First-principles data

Formula & Case & Functional & Remark & ΔG‡ of TS4 (H transfer) measured from the separated reactants at 25 °C [kJ mol⁻¹] \\
\hline
attack of water on SiF3-OHf(OH)3 (a cluster representing hafnium silicate) that breaks the Si–O bond in aqueous solution & model with 3 extra explicit waters, reacting associatively in pure water & ωB97M-V/C-PCM//B3LYP-D4 & this method missed its lab check; in ωB97M-V/SMD it lies below a neighboring minimum, so is no barrier from that side; includes the metal's uptake of water; the metal may hold too few waters; forms with a further bridge, which can be much lower, were left out & -47.3 \\
breaking of the Si-N bond of the SiN_x model cluster SiF3-NHSi(NH2)3 by the HF/H3O⁺ pair in water & associative mechanism, 3 additional explicit waters, preformed etchant complex at 1 mol/L & LC-ωPBE-D3(BJ)/SMD//B3LYP-D4 & this method missed its lab check; in ωB97M-V/SMD it lies below a neighboring minimum, so is no barrier from that side & -94.3 \\